DFT results

tetragonal CrO (space group P42/mmc), +1.6% biaxial strain in the (001) plane, other dimensions held by r2SCAN → net moment 0.00 μB per atom
monoclinic NaMnO2 (space group P2/c), -2.4% biaxial strain in the (010) plane by PBE+U → net moment 0.00 μB per atom
SrMgCr4O8 (space group Imm2) by r2SCAN → net moment 0.86 μB per atom
orthorhombic LaPdFeGe2 (space group F222) by PBE → net moment 0.00 μB per atom